Computed values

Compound & Symmetry & Theory & Mismatch between the occupied Ni d states and those of Cu [eV] \\
\hline
Sn2Ni & Fm-3m & DFT (r2SCAN) & 0.84 \\